First-principles data

(10-10) face of AlN with all outermost Al singly NH2-terminated and all outermost N singly H-terminated, reaction N-AlMe2* + NH2 → N-AlMe(CH2)* + NH3 (hydrogen abstraction by a radical; following N-H* + AlMe3 → N-AlMe2* + CH4; the grafted Al is bonded to one N and one NH2 of the surface), simulation box cross-sectional area: 0.93 nm2; transition-state theory on RPBE//r2SCAN+rVV10 (remark: not checked against measurements); log10 of the barrier-crossing rate in s⁻¹ per vacant site from the gas phase at 100 °C and 1 Torr: 1.5; log10 of the barrier-crossing rate in s⁻¹ per vacant site from the gas phase at 200 °C and 1 Torr: 1.9; log10 of the barrier-crossing rate in s⁻¹ per vacant site from the gas phase at 300 °C and 1 Torr: 2.1; log10 of the barrier-crossing rate in s⁻¹ per vacant site from the gas phase at 400 °C and 1 Torr: 2.3
otherwise hydrogen-terminated Si(001) 2x1 surface with rebonded SB-type steps, reaction GeH4(g) → GeH3* + H* (dissociative adsorption) at the two atoms of the upper terrace's last dimer (bare Si and bare Si), slab model with a 4.73 nm² lateral cell; transition-state theory on r2SCAN+rVV10 (remark: this method missed its lab check on barriers); log10 r (r in s⁻¹ per free site), from the gas phase at 1 Torr and 400 °C: 2.0; log10 r (r in s⁻¹ per free site), from the gas phase at 1 Torr and 600 °C: 2.2; log10 r (r in s⁻¹ per free site), from the gas phase at 1 Torr and 800 °C: 2.4; log10 r (r in s⁻¹ per free site), from the gas phase at 1 Torr and 1000 °C: 2.6; log₁₀ of the first-order rate constant for reaction from the adsorbed state, in s⁻¹, at 400 °C: 10.3
OH-covered SiO2 (101) surface (α-cristobalite model) with 4.9 (Si-O)3Si-OH groups per nm², etch step (*CH2)2(*O)SiF + HCl(g) → (*CH2)(*O)SiClF + *CH3 (HCl breaking the Si-C back bond; CH2 in place of two of the site's O neighbours), periodic surface cell, 1.63 nm² in area; transition-state theory on ωB97M-V//r2SCAN+rVV10 with a CCSD(T) cluster correction (remark: r2SCAN+rVV10 missed its lab check on barriers); log10 r (r in s⁻¹ per free site) from the gas phase at 1 Torr, 25 °C: -29.4; log10 r (r in s⁻¹ per free site) from the gas phase at 1 Torr, 250 °C: -15.9; log10 r (r in s⁻¹ per free site) from the gas phase at 1 Torr, 600 °C: -8.6; log10 of the first-order rate constant in s⁻¹ for reaction of the adsorbed reactant at 25 °C: -26.7; log10 of the first-order rate constant in s⁻¹ for reaction of the adsorbed reactant at 250 °C: -10.1; log10 of the first-order rate constant in s⁻¹ for reaction of the adsorbed reactant at 600 °C: -1.4
hydrogen-terminated GaN(0001) surface, reaction In(CH3)3(g) + H* → In(CH3)2* + CH4(g) (exchange with a surface group; the molecule's C atom bonds to the surface group's H atom, and the rest of the molecule stays on the surface) at a surface Ga atom, H on 3 of every 4 surface atoms, 1.05 nm² slab cell; transition-state theory on rev-vdW-DF2//r2SCAN+rVV10 (remark: not checked against measurements; other bonds change too); log10 r (r in s⁻¹ per free site), from the gas phase at 1 Torr and 700 °C: -4.3; log10 r (r in s⁻¹ per free site), from the gas phase at 1 Torr and 900 °C: -3.5; log10 r (r in s⁻¹ per free site), from the gas phase at 1 Torr and 1100 °C: -2.9
H-passivated InN(0001), except at the reaction site, reaction NH3(g) + CH3* → NH2* + CH4(g) (exchange with a surface group; the molecule's H atom bonds to the surface group's C atom, and the rest of the molecule stays on the surface) at a surface In atom, 0.75 ML H coverage, H on an adjacent In, 1.30 nm² surface cell; transition-state theory on RPBE//r2SCAN+rVV10 (remark: not checked against measurements); log10 r (r in s⁻¹ per free site), from the gas phase at 1 Torr and 400 °C: -1.8; log10 r (r in s⁻¹ per free site), from the gas phase at 1 Torr and 550 °C: -1.1; log10 r (r in s⁻¹ per free site), from the gas phase at 1 Torr and 700 °C: -0.6; log₁₀ of the first-order rate constant for reaction from the adsorbed state, in s⁻¹, at 400 °C: 2.8; log₁₀ of the first-order rate constant for reaction from the adsorbed state, in s⁻¹, at 550 °C: 4.6; log₁₀ of the first-order rate constant for reaction from the adsorbed state, in s⁻¹, at 700 °C: 5.8
β-Si3N4 (0001) surface with NH2 and NH densities of 6.0 and 6.0 nm⁻², respectively, reaction N-Hf(NH2)2(NMe2)* + NH3 → N-Hf(NH2)3* + HNMe2 (co-reactant's ligand exchange; following N-H* + Hf(NMe2)4 → N-Hf(NMe2)3* + HNMe2 and then N-Hf(NMe2)3* + NH3 → N-Hf(NH2)(NMe2)2* + HNMe2 and then N-Hf(NH2)(NMe2)2* + NH3 → N-Hf(NH2)2(NMe2)* + HNMe2; the grafted Hf is bonded to one N, one NH and one NH2 of the surface), slab model with a 1.50 nm² lateral cell; transition-state theory on RPBE//r2SCAN+rVV10 (remark: r2SCAN+rVV10 missed its lab check on barriers; the products lie above the transition state); log10 r (r in s⁻¹ per free site), from the gas phase at 1 Torr and 100 °C: -1.5; log10 r (r in s⁻¹ per free site), from the gas phase at 1 Torr and 200 °C: -0.7; log10 r (r in s⁻¹ per free site), from the gas phase at 1 Torr and 300 °C: -0.2; log10 r (r in s⁻¹ per free site), from the gas phase at 1 Torr and 400 °C: 0.1; log₁₀ of the first-order rate constant for reaction from the adsorbed state, in s⁻¹, at 100 °C: 4.8; log₁₀ of the first-order rate constant for reaction from the adsorbed state, in s⁻¹, at 200 °C: 6.5
clean Ge(001)-2×1, reaction PH3(g) → PH2* + H* (dissociative adsorption) at the two atoms of one dimer (bare Ge and bare Ge), 2.56 nm² cell; transition-state theory on r2SCAN+rVV10 (remark: this method missed its lab check on barriers); log10 r (r in s⁻¹ per free site), from the gas phase at 1 Torr and 300 °C: 3.6; log10 r (r in s⁻¹ per free site), from the gas phase at 1 Torr and 400 °C: 3.4; log10 r (r in s⁻¹ per free site), from the gas phase at 1 Torr and 500 °C: 3.3; log₁₀ of the first-order rate constant for reaction from the adsorbed state, in s⁻¹, at 300 °C: 5.5; log₁₀ of the first-order rate constant for reaction from the adsorbed state, in s⁻¹, at 400 °C: 6.5; log₁₀ of the first-order rate constant for reaction from the adsorbed state, in s⁻¹, at 500 °C: 7.2
otherwise H-passivated 4H-SiC (000-1) surface, reaction H(g) + CH3* → CH4(g) (abstraction by a radical) at a surface C atom, a neighbouring C is H-terminated, 0.98 nm² supercell; transition-state theory on rev-vdW-DF2//r2SCAN+rVV10 (remark: r2SCAN+rVV10 missed its lab check on barriers); log10 of the barrier-crossing rate in s⁻¹ per vacant site from the gas phase at 1100 °C and 1 Torr: 2.2; log10 of the barrier-crossing rate in s⁻¹ per vacant site from the gas phase at 1350 °C and 1 Torr: 2.7; log10 of the barrier-crossing rate in s⁻¹ per vacant site from the gas phase at 1600 °C and 1 Torr: 3.1
clean Si(001) 2×1, reaction Ge2H6(g) → Ge2H5* + H* (dissociative adsorption; Ge2H5 goes to the Ge atom and H to the Si atom) at neighbouring atoms of two dimers in one row (bare Si and bare Ge), slab model with a 2.36 nm² lateral cell; transition-state theory on RPBE//r2SCAN+rVV10 (remark: r2SCAN+rVV10 missed its lab check on barriers); log10 r (r in s⁻¹ per free site), from the gas phase at 1 Torr and 400 °C: -2.0; log10 r (r in s⁻¹ per free site), from the gas phase at 1 Torr and 600 °C: -1.4; log10 r (r in s⁻¹ per free site), from the gas phase at 1 Torr and 800 °C: -0.9; log10 r (r in s⁻¹ per free site), from the gas phase at 1 Torr and 1000 °C: -0.5
bare wz-ZnO(10-10) slab, etch step CH2F2(g) → CH2F (on 1 O and 1 Zn) + F (on 1 Zn) (CH2F2 breaking its C-F bond), simulation box with 1.34 nm² in-plane area; transition-state theory on HSE06-D3(BJ)//r2SCAN+rVV10 (remark: not checked against measurements); log₁₀ of the barrier-crossing rate (s⁻¹ per free site) from the gas phase at 25 °C and 1 Torr: -17.3; log₁₀ of the barrier-crossing rate (s⁻¹ per free site) from the gas phase at 250 °C and 1 Torr: -9.1; log₁₀ of the barrier-crossing rate (s⁻¹ per free site) from the gas phase at 600 °C and 1 Torr: -4.4; base-10 logarithm of the first-order rate constant in s⁻¹ for reaction of the adsorbed reactant at 25 °C: -14.7; base-10 logarithm of the first-order rate constant in s⁻¹ for reaction of the adsorbed reactant at 250 °C: -2.9; base-10 logarithm of the first-order rate constant in s⁻¹ for reaction of the adsorbed reactant at 600 °C: 3.4
fluorinated bixbyite In2O3(111), F areal density 3.4 × 10¹⁴ cm⁻², ligand transfer F* + HI → I* + HF, which hands I to a top In atom (originally bonded to 3 O and 3 F), periodic surface cell, 1.78 nm² in area; transition-state theory on rev-vdW-DF2//r2SCAN+rVV10 (remark: r2SCAN+rVV10 missed its lab check on barriers); log10 r (r in s⁻¹ per free site) from the gas phase at 1 Torr, 150 °C: -1.6; log10 r (r in s⁻¹ per free site) from the gas phase at 1 Torr, 250 °C: -0.8; log10 r (r in s⁻¹ per free site) from the gas phase at 1 Torr, 350 °C: -0.3; log10 of the first-order rate constant in s⁻¹ for reaction of the adsorbed reactant at 150 °C: 5.8; log10 of the first-order rate constant in s⁻¹ for reaction of the adsorbed reactant at 250 °C: 7.0; log10 of the first-order rate constant in s⁻¹ for reaction of the adsorbed reactant at 350 °C: 7.8
hydroxylated α-Al2O3(0001), with 15.3 bridging OH per nm², reaction O-AlEt2* + H2O → O-AlEt(OH)* + C2H6 (co-reactant's ligand exchange; following O-H* + AlEt3 → O-AlEt2* + C2H6; the grafted Al is bonded to one O and one OH of the surface), 1.37 nm² cell; transition-state theory on r2SCAN+rVV10 (remark: this method missed its lab check on barriers); log10 r (r in s⁻¹ per free site), from the gas phase at 1 Torr and 100 °C: 3.2; log10 r (r in s⁻¹ per free site), from the gas phase at 1 Torr and 200 °C: 3.0; log10 r (r in s⁻¹ per free site), from the gas phase at 1 Torr and 300 °C: 2.8; log10 r (r in s⁻¹ per free site), from the gas phase at 1 Torr and 400 °C: 2.7; log₁₀ of the first-order rate constant for reaction from the adsorbed state, in s⁻¹, at 100 °C: 5.0; log₁₀ of the first-order rate constant for reaction from the adsorbed state, in s⁻¹, at 200 °C: 6.5